Crystal & Symmetry & Case & Theory & Remark & Result & experiment \\
\hline
ordered Sn0.5Si0.5O2 & P2, monoclinic & ε_biax = +1.6% in the (010) plane & DFT-PBEsol & - & longest distance from Si to its first shell of neighbours 1.651 Å; strain normal to the (010) plane -1.658 % & - \\
HfTaSe2Te2 & - & sheet, +4% uniaxial strain along a shortest lattice vector & DFT-PBEsol & - & density of states within about 0.2 eV of the Fermi level 0.474 states/eV per atom; energy relative to the unstrained cell 12.00 meV/atom; uniaxial stress, positive in tension 2.387 N/m & - \\
chromium trichloride & - & isolated sheet, fixed CrBr3 cell & DFT-PBE & - & electron affinity 5.4 eV & - \\
Zr5C2N3 & R-3m, rhombohedral & - & DFT-PBEsol & - & lattice constant a 3.257 Å; lattice constant c 39.85 Å; density 7.104 g/cm³; mean distance to the nearest neighbour 2.285 Å & - \\
zinc pyroarsenate & C2/m, monoclinic & ε_biax = -1% in the (010) plane & DFT-r2SCAN & - & hole mass (harmonic mean over directions) 1.615 m_e; energy relative to the unstrained cell 1.372 meV/atom; mean in-plane stress, positive in tension -1.688 GPa & - \\
InB5N4P2 & P3m1, trigonal & - & PBE+D3(BJ) & - & density of states within about 0.4 eV of the Fermi level 0.261 states/eV per atom & - \\
MgGeSb2 & R-3m, rhombohedral & - & DFT-r2SCAN & - & density of states within about 0.2 eV of the Fermi level 0.538 states/eV per atom; mean Fermi velocity 7.565 10⁵ m/s & - \\
ordered Ge0.5Si0.5O2 & C2221, orthorhombic & - & SCAN & - & calculated smallest direct gap 4.975 eV & - \\
Cs3MnCu2F9 & P4/mmm, tetragonal & - & PBE+U & - & magnetic moment 0.2 μB per atom & - \\
LaScAl2O6 & R32, rhombohedral & - & WC & - & calculated band gap 3.8 eV & - \\
ordered GaP0.4As0.6 & R3m, rhombohedral & - & DFT-PBEsol & - & electron effective mass 0.06 electron masses & - \\
ordered VMoGe1.5Si2.5 & Amm2, orthorhombic & - & DFT-r2SCAN & - & calculated band gap 0.0 eV & - \\
AuSn2 & Fm-3m & - & DFT (LDA) & doubtful & density 9.914 g/cm³ & AuSn2 (ε, orthorhombic, Pbca): density 10.07 g/cm³ \\
Cs3MgCl5 & I4/mcm & - & SevenNet-l3i5+D3(BJ) (machine-learned potential) & - & elastic constant C44 9.81 GPa; Poisson's ratio (Hill average) 0.265; longitudinal speed of sound in a polycrystal 2.701 km/s; transverse speed of sound in a polycrystal 1.528 km/s; elastic Debye temperature 155.0 K & - \\
SnCO4 & I-4, tetragonal & - & HSE06@PBE & - & calculated band gap 4.3 eV & - \\
zirconium germanate & P-4m2, tetragonal & - & SevenNet-0 (machine-learned potential) & - & formation energy -2.3 eV per atom & - \\